rev-vdW-DF2 gives adsorbed HCl on Al/Ru-terminated RuAl(110) a minimum adsorbate–surface Cl–Ru distance of 2.58 Å and a d_Cl–H of the adsorbed species of 1.30 Å.